Calculated properties

ordered Ga0.5Al0.5P0.5As0.5 (P3m1, trigonal), (11-20) surface, 5.9 Å thick film; GW (G₀W₀@r2SCAN); calculated lowest direct bandgap 2.653 eV